DFT results

r2SCAN+rVV10 run on Si(100)-(2×1), with one H on each dimer atom, etch step (*Si)2(*SiH)SiH + HF(g) + NH3(g) → (*Si)2(*SiH)SiF + H2(g) + NH3(g) (HF replacing H, with NH3 as the proton's relay), 1.18 nm² cell (remark: this method missed its lab check on barriers; a barrierless path may exist; a higher saddle may lie on the way; the saddle covers only a later part of the step; the saddle covers only part of the step) finished: reverse activation energy from the adsorbed products = 0.96 eV
HSE06-D3(BJ)//r2SCAN+rVV10 run on amorphous SiO2 with a surface OH concentration of 4.1 × 10¹⁴ cm⁻², etch step (*O)3Si(OH) + HCl(g) + H2O(g) → (*O)3SiCl + H2O(g) + H2O(g) (HCl replacing OH, with H2O as the proton's relay), initial first coordination shell of one Si: four O neighbors at 1.59, 1.61, 1.64, 1.65 Å, in-plane cell area 1.45 nm² (remark: r2SCAN+rVV10 missed its lab check on barriers; a higher saddle may lie on the way; one patch of a glass that a learned potential made; one site of one small amorphous model; the saddle covers only a later part of the step; the saddle covers only part of the step; the surface is metastable, as it has a lower form) finished: reverse activation energy from the adsorbed products = 0.26 eV
r2SCAN+rVV10 run on oxygen vacancy near the a-SiO2/a-InGaZnO4 interface (model 2), 1.2 Å into the amorphous InGaZnO4 from interface 1, total charge 0, reaction: the O vacancy + H2 → 2 H on its cations (remark: one path at one site in one model; the products have a lower arrangement; not checked against measurements) finished: reverse barrier = 0.79 eV, energy of the final state relative to the initial state = 0.34 eV
rev-vdW-DF2//r2SCAN+rVV10 run on AlN (0001) face covered with adsorbed hydrogen, reaction GaCH3(g) + H* → GaH(CH3)* (insertion in a surface bond) at a surface Al atom, fractional H surface coverage 0.75, slab supercell with 1.00 nm² surface area per side (remark: not checked against measurements; other bonds change too; the saddle may be that of another motion) finished: reverse barrier = 1.31 eV
rev-vdW-DF2//r2SCAN+rVV10 run on aminated m-HfO2(001) (3.8 bridging NH2/nm², 3.8 bridging OH/nm²), etch step *Hf + *OH + HCl(g) → *Hf-Cl + H2O(g) (HCl turning OH into H2O), in-plane supercell area: 1.06 nm2 (remark: not checked against measurements; other bonds change too; the surface is metastable, as it has a lower form) finished: reverse activation energy from the adsorbed products = 1.05 eV, overall barrier height with desorption, max(Ej − Ei) for state j after state i = 1.93 eV
HSE06 hybrid DFT run on an N dangling bond (backed by two Ga and one Al) near the interface of Al2O3 on Al0.25Ga0.75N(0001), 1.1 Å into the Al0.25Ga0.75N from interface 2, the N face, (000-1), of Al0.25Ga0.75N against Al2O3, total charge 0, reaction: N• + H2 → N-H + H (remark: one path at one site in one model; a doubtful saddle; no saddle lies above both ends; not checked against measurements) finished: reverse barrier = 0.61 eV
r2SCAN+rVV10 run on Ru(0001), with a quarter layer of O in hcp hollows (2×2), etch step *Ru + *OH + HBr(g) → *Ru-Br + H2O(g) (HBr turning OH into H2O; once the site has reacted with 1 HBr), 1.01 nm² cell (remark: not checked against measurements; a barrierless path may exist; a higher saddle may lie on the way; a lower path may exist; the reference surface relaxed to a lower form; the saddle covers only a later part of the step; the saddle covers only part of the step; the saddle may be that of another motion) finished: reverse activation energy from the adsorbed products = 0.26 eV
r2SCAN+rVV10 run on clean Si(001)-(2×1) surface, reaction GeH4(g) → GeH3* + H* (dissociative adsorption; GeH3 goes to the Si atom and H to the As atom) at the two atoms of one dimer (bare Si and bare As), 2.36 nm² simulation cell (remark: this method missed its lab check on barriers; a lower path may exist; other bonds change too; the product isn't quite the equation's) finished: reverse barrier = 0.58 eV
r2SCAN meta-GGA run on silicon dangling bond with three carbon back bonds near the interface between SiO2 and the polar surfaces of 4H-SiC, 0.8 Å into the 4H-SiC from interface 1, the Si face, (0001), of 4H-SiC against SiO2, total charge -1, reaction: Si-H → H in one of that atom's back bonds (remark: one path at one site in one model; the bonds that change differ from those named; the same calculation in HSE06 missed its lab check) finished: reverse barrier = 0.32 eV
rev-vdW-DF2//r2SCAN+rVV10 run on (111) surface of germanium with one Br atop every top-layer Ge atom, etch step (*Ge)2GeBr2 + HBr(g) → (*Ge)GeBr3 + *GeH (HBr breaking the Ge-Ge back bond; once the site has reacted with 1 Br2), in-plane supercell area: 1.25 nm2 (remark: r2SCAN+rVV10 missed its lab check on barriers; a barrierless path may exist; a higher saddle may lie on the way; an adsorbed atom starts beneath the surface; includes the strain of a crowded layer; other bonds change too; the saddle covers only a later part of the step; the saddle covers only part of the step) finished: reverse barrier = 0.74 eV
HSE06 hybrid DFT run on near-interfacial V_O in an amorphous HfO2/In2O3 bilayer, both layers amorphous, 1.6 Å into the amorphous In2O3 from interface 2, total charge +1, reaction: H in the O vacancy → the vacancy + H on a nearby anion (remark: one path at one site in one model; an end point may not be fully relaxed; the products have a lower arrangement; not checked against measurements) finished: reverse barrier = 0.60 eV, energy of the final state relative to the initial state = 0.38 eV
HSE06 hybrid DFT run on Ge3≡Ge• dangling bond near the GeO2/Ge(001) interface, 1.5 Å into the Ge from interface 2, total charge +1, reaction: Ge-H + H in a bond of the channel → bare Ge + H2 (remark: one path at one site in one model; not checked against measurements) finished: reverse barrier = 0.72 eV